DFT results

| crystal | space group | system | functional | remark | formation enthalpy [eV per atom] |
|---|---|---|---|---|---|
| Ni$_{2}$VSi | Pmc2$_{1}$ | - | MACE-MPA-0 (machine-learned potential) | doubtful: it relaxed to a cell whose proportions differ from the given one's by over 8% | -0.30 |
| SnGe$_{2}$STe$_{2}$ | Imm2 | - | vdW-DF2 | doubtful: it includes the strain energy of another functional's geometry | -0.17 |
| IrCu$_{3}$Al$_{4}$ | P4/mmm | - | MACE-MPA-0 (machine-learned potential) | - | -0.37 |
| Pt$_{3}$Ni$_{2}$CuAl$_{6}$ | Cmmm | - | vdW-DF-C09 | - | -0.70 |
| BaBi$_{2}$O$_{6}$ | P-31m | - | PBEsol | - | -1.43 |
| Ni$_{7}$Pb | P-6m2 | - | AM05 | doubtful: it includes the strain energy of another functional's geometry | 0.16 |
| Sn$_{7}$Si$_{2}$C$_{3}$ | P3m1 | - | HSE06 | doubtful: it includes the strain energy of another functional's geometry | 0.60 |
| Sr3Bi2 | R-3c | - | LAK | doubtful: it includes the strain energy of another functional's geometry | -0.85 |
| TaCoIr | Pmm2 | - | PBEsol | - | -0.44 |
| NiIn2O4 | Fd-3m | spins ferromagnetic | r2SCAN | - | -1.46 |
| La6InSe8 | Fm-3m | - | PBEsol | - | -1.78 |
| NbVB$_{2}$ | P-1 | - | PBEsol | - | -0.81 |
| Ca$_{2}$Ni$_{3}$ | P-3m1 | - | SevenNet-l3i5 (machine-learned potential) | - | -0.15 |
| Sr$_{2}$TiNbO$_{6}$ | Fm-3m | - | r2SCAN | - | -3.34 |
| CdSn$_{4}$Se$_{5}$ | R-3m | - | PET-OMat-S (machine-learned potential) | - | -0.45 |
| GeSb4STe6 | P-3m1 | - | optB88-vdW | doubtful: it includes the strain energy of another functional's geometry | -0.16 |
| Pt$_{5}$CuP | P4/mmm | - | PET-OMat-S (machine-learned potential) | - | -0.26 |
| Ti$_{3}$SiC | Pm-3m | - | HSE06 | doubtful: it includes the strain energy of another functional's geometry | -0.64 |
| Sr$_{3}$Ga$_{2}$As$_{4}$ | C2/m | - | HSE06 | doubtful: it includes the strain energy of another functional's geometry | -0.95 |
| La$_{2}$ZrN$_{2}$Se$_{2}$ | I4/mmm | - | PET-OMat-S+D3(BJ) (machine-learned potential) | - | -1.90 |
| IBr$_{3}$ | P-1 | - | PET-MAD-S 1.6 (machine-learned potential) | doubtful: it includes the strain energy of another functional's geometry | -0.24 |
| IrRu | I41/amd | - | RPA@PBEsol | doubtful: it includes the strain energy of another functional's geometry | -0.02 |
| Ru$_{2}$AgCu$_{4}$ | R3m | - | PBEsol | - | 0.25 |
| Pt$_{3}$Al$_{4}$ | R-3m | - | LDA | doubtful: it includes the strain energy of another functional's geometry | -0.95 |